pseudomorphic Ta on Zr(0001) was studied in r²SCAN+rVV10, where its lower principal misfit strain (positive if stretched) (against its own bcc (110)) equals -1.8 %, its higher principal misfit strain (positive if stretched) (against its own bcc (110)) equals 20.2 % and its biaxial misfit strain (positive if stretched) (against fcc (111) at the same volume per atom) equals 10.2 %.
Within r²SCAN+rVV10, pseudomorphic Ta on bare TiN(111), ending in Ti is found to have a lower principal misfit strain (positive if stretched) (against its own bcc (110)) of -9.3 %, a higher principal misfit strain (positive if stretched) (against its own bcc (110)) of 11.1 % and a biaxial misfit strain (positive if stretched) (against fcc (111) at the same volume per atom) of 1.8 %.